Simulation summary

Compound; Space group; Case; Functional; Remark; Au–host binding energy for a single guest atom [eV]
triclinic Ta6S; P-1; Au interstitial defect; r2SCAN; with one S atom pushed out of its site, with the framework broken; -2.30
D022 titanium trialuminide; I4/mmm; Au interstitial defect; r2SCAN; with the framework broken; -1.30